Calculated properties

At the r2SCAN level, a Ga atom (bonded to 4 O; 3.57 Å from the defect) at an O vacancy holding two H (charge 0; as two H on metals; the missing O was bonded to 1 In, 1 Ga and 1 Zn; nearest metals Ga at 1.7 Å, Zn at 1.8 Å, In at 2.7 Å, Zn at 2.8 Å and In at 3.5 Å) in InGaZnO4 (amorphous, low density, 5.24 g/cm³) (remark: not checked against measurements; a learned potential made the glass; with the core hole its sign may differ) shows an initial-state Ga 1s binding-energy shift (relative to its element's mean in the defect-free film) of 0.16 eV and an initial-state Ga 1s binding-energy shift (relative to the same atom without the defect) of 0.04 eV.